Simulation summary

We ran optB88-vdW on substitutional Zn on the Tl site in tetragonal TlSbO2 in P4mm, No. 99 (under -2.25% of biaxial strain in the (001) plane (on the ordered crystal's own axes), 25% Zn) (remark: doubtful: the moment doesn't fit the electron count, so bands are partly filled on this k-mesh) and found that its total spin moment ms of the cell is 0.616 Bohr magnetons and its maximum site-projected spin moment is 0.183 Bohr magnetons.
We ran LDA on a neutral Si vacancy (site 2 of 6) in SnGeSi10 in Cm (36-atom cell) and found that its total spin moment ms of the cell is 0.000 Bohr magnetons and its maximum site-projected spin moment is 0.000 Bohr magnetons.
We ran PBEsol on substitutional Si on the N site (site 1 of 6) in trigonal ordered Ga0.5Al0.5N in P3m1, No. 156 (5.56% Si) (remark: doubtful) and found that its total spin moment ms of the cell is 0.119 Bohr magnetons and its maximum site-projected spin moment is 0.022 Bohr magnetons.
When a neutral Li-on-Ta antisite in Li2TaNbO6 in R3 (40-atom cell) is calculated with PBE, the total spin moment ms of the cell is 4 Bohr magnetons and the maximum site-projected spin moment is 0.770 Bohr magnetons.